Computed values

Au at the Σ5 (001) twist grain boundary in fcc Cu, one solute atom per 0.64 nm² / RPBE (remark: the same calculation in r2SCAN missed its lab check) / segregation energy from a substitutional site in bulk Cu (negative if bound) (most stable site) -0.42 eV
manganese at the coincidence-lattice interface of copper (111) with the oxygen-terminated (0001) face of α-phase Al2O3, substituting on the most compressed Cu site, one solute atom per 0.72 nm², matched at 13:4 surface cells, rotated by 13.9°, Al2O3 strained by -4.2% and -4.2% / r2SCAN (remark: not checked against measurements; an idealized interface, with no sites tried inside the Al2O3; a lower, rearranged form isn't counted; the host has moments that may be an artifact) / segregation energy from a substitutional site in bulk Cu (negative if bound) -2.35 eV
tantalum at the coincidence-lattice interface of copper (111) with the oxygen-terminated (0001) face of α-quartz SiO2, area per solute 0.66 nm², supercell with 4:1 surface cells, rotation angle 0°, in-plane strains in SiO2 of 2.8% and 2.8% / PBEsol (remark: not checked against measurements; an idealized interface, with no sites tried inside the SiO2; may depend strongly on the coverage) / segregation energy from a substitutional site in bulk Cu (negative if bound) (most stable site) -2.82 eV
zirconium segregated at the Cu(111)∥C-terminated 3C-SiC(-1-1-1) coincidence interface, area per solute 0.72 nm², supercell with 13:9 surface cells, rotation angle 13.9°, in-plane strains in SiC of -1.4% and -1.4% / r2SCAN (remark: not checked against measurements; an idealized interface, with no sites tried inside the SiC) / segregation energy from a substitutional site in bulk Cu (negative if bound) (most stable site) -2.07 eV